DFT results

Crystal	Space group	Case	Functional	Remark	Highest Γ-point phonon frequency [cm-1]
Al2Pt2Ba	I4/mmm	-	HSE06	without LO-TO splitting	308
V2NbHfC4	Cmmm	-	PET-MAD-S 1.6 (machine-learned potential)	without LO-TO splitting	783
Na2CaPbBr6	R3	-	HSE06	without LO-TO splitting	180
In2AlAg3Pd3Pt3	Cmm2	-	PET-OMat-S (machine-learned potential)	without LO-TO splitting	268
ordered Rb2S0.5Se0.5	P4/mmm	-0.5% (001) biaxial strain	vdW-DF-cx	without LO-TO splitting	168
La4O	Pm-3m	-	vdW-DF3-opt2	without LO-TO splitting	270
Sn2Eu3Se2Te3	R3m	-	MACE-MPA-0 (machine-learned potential)	without LO-TO splitting	137
Bi2Pd8PtNi	C2/m	-	PET-MAD-S 1.6 (machine-learned potential)	without LO-TO splitting	186
FeIr2Mg3	P4/mmm	-	BEEF-vdW	not the ground state; without LO-TO splitting	345
IrPt3	Pmmm	-	r²SCAN	without LO-TO splitting	190
1T-VSe2	-	+1.6% (0001) biaxial strain	LDA	without LO-TO splitting	345
Cs3RbTe2	P-4m2	+1.5% biaxial strain in the (001) plane	r2SCAN+D3(BJ)	without LO-TO splitting	81